Computed values

Ti (P63/mmc), bound vacancy–argon pair, Ar coordinated by 12 Ti by r2SCAN+rVV10 on rescaled r2SCAN geometries (remark: not checked against measurements) → interstitial Ar–vacancy binding energy without zero-point correction (positive = attractive) 2.59 eV, trapping energy of interstitial argon at the vacancy (positive if trapping is favourable, including r2SCAN zero-point energy) 2.62 eV
bare (0001)-oriented Ru, band of the Ru-F stretch of F bonded to Ru and W (mixed with the skeletal bend at W bonded to five F and three Ru; one mode per cell) at the reacting site before the step WF5* → WF4* + F* (earlier: WF6 dissociates at its bond to F), 1.0 nm² surface cell by DFT-PBEsol (remark: such values missed their lab check in r2SCAN+rVV10) → harmonic vibrational frequency 313 1/cm